{"formula": "monoclinic C2 Eu1", "sg": "C2/c", "xc": "r2SCAN", "Eu 5d partial density of states at the Fermi level per eV per Eu atom": 0.057, "Eu 4f partial density of states at the Fermi level per eV per Eu atom": 1.76, "C 2p partial density of states at the Fermi level per eV per C atom": 0.030}
{"formula": "tetragonal Au1 La1 Si3", "sg": "I4mm", "xc": "r2SCAN", "DOS at the Fermi level [per eV per atom]": 0.29}